compound; space group; system; functional; average surface formation energy [J m⁻²]; directionally averaged mean tensile surface stress f [N/m]
hexagonal ScCuSi; P6̄2m, no. 189; (0001) surface, outermost layer Cu₃Si₂, subsurface Sc₃Si and, on the other side, outermost layer Sc₃Si, subsurface Cu₃Si₂; r2SCAN; 2.12; 1.3